DFT results

CdGa4O7 [C2/c] by MACE-MPA-0 (machine-learned potential) => isotropic shear modulus μ (Hill approximation) 36.08 GPa, Young's modulus (Voigt–Reuss–Hill average) 96.63 GPa, Hill-averaged Poisson ratio 0.339, longitudinal sound speed in the polycrystalline material 5.428 km/s, vt (polycrystal) 2.678 km/s, Debye characteristic temperature from elastic data 372.8 K
TaW3S5Te3 [Pm, No. 6] by r²SCAN+D3(BJ) => average volume per atom 21.0 Å³/atom